## wurtzite Al₀.₈₆B₀.₁₄N(0001) sandwiched between short-circuited N-terminated MoN(0001) electrodes, 8 cation layers, ordered alloy with the minority cation in zigzag chains, NiAs-structure MoN electrodes strained to the film's in-plane lattice, abrupt interfaces, single domain, layer 1 at the interface the polarization points away from
r2SCAN+rVV10 results
remark: not checked against measurements; the electrode is strained by up to 6.4%; an electrode reconstructed
mean cation Bader charge in cation plane 7: 2.37 e
mean cation Bader charge in cation plane 8: 2.38 e

## (0001)-oriented wurtzite Al₀.₆₇Sc₀.₃₃N between short-circuited iridium-terminated IrAl(001) electrodes, 8 cation planes thick, ordered alloy with zigzag chains of the rarer cation, CsCl-type IrAl strained to fit the film, abrupt single-domain model, polarized from bottom to top, with one N moved from the film's outermost layer into the electrode at the bottom interface, one per 83 Å², neutral cell, planes counted from the interface that the polarization points away from
r2SCAN+rVV10 results
remark: not checked against measurements; the electrode is strained by up to 5.7%
mean cation Bader charge in cation plane 7: 2.22 e
mean cation Bader charge in cation plane 8: 2.16 e